First-principles data

Zn8Al [R-3m, rhombohedral]
functional: DFT (r2SCAN)
net moment: 0.00 μB/atom

CsSbB6O12 [R-3, rhombohedral]
functional: r2SCAN+rVV10
net moment: 0.00 μB/atom

LiTaB4 [P6/mmm, hexagonal]
functional: DFT (r2SCAN)
volume: 9.2 Å³/atom

HgCd [P6/mmm, hexagonal]
functional: DFT (r2SCAN)
density: 10.33 g/cm³
energy above competing phases: 33 meV/atom
cohesive energy: 0.74 eV/atom
states at Fermi level: 0.29 per eV per atom